- (11-20)-oriented AsCdCs4P surface [R3m, no. 160], 6.2 Å thick layer: MACE-MPA-0 (machine-learned potential) surface energy per unit area 0.10 J/m2